Calculated properties

When K2Ga2As2O7 (No. 44) is calculated with HSE, the computed band gap is 4.8 eV.
We ran HSE on IrBr3 (No. 162) and found that its computed band gap is 2.8 eV.
When CmSeBr (P21/c) is calculated with HSE, the computed band gap is 3.1 eV.
We ran HSE on Li4UPu3Se8 (No. 166) and found that its computed band gap is 0.7 eV.
When CsNaSeO4 (No. 173) is calculated with HSE, the computed band gap is 5.9 eV.
We ran HSE on Tl2AgCuCl6 (I4/mmm) and found that its computed band gap is 0.0 eV.
We ran HSE on Tl3PrSm2Se6 (No. 12) (remark: 4f levels left out) and found that its computed band gap is 1.6 eV.
When cubic double perovskite Rb2KBiF6 is calculated with r²SCAN, the computed band gap is 5.3 eV.
When C8H10O4 (P21/c) is calculated with HSE, the computed band gap is 2.9 eV.
We ran r²SCAN on Sr2CuIn (No. 38) and found that its computed band gap is 0.0 eV.
When Ba2RhNpS6 (No. 12) is calculated with HSE, the computed band gap is 1.0 eV.
We ran HSE on LaTi11O20 (No. 2) and found that its computed band gap is 1.3 eV.
When InGaSn (Fmmm) is calculated with HSE, the computed band gap is 0.0 eV.
Measurements on Ti3S (phase not stated) find a band gap of 0 eV (metallic, no gap). We ran r²SCAN on Ti3S (No. 86) and found that its computed band gap is 0.0 eV.
We ran HSE on Mg2Pt2Ge (C2/c) and found that its computed band gap is 0.0 eV.
We ran HSE on NaCu2U2S6 (No. 2) and found that its computed band gap is 0.3 eV.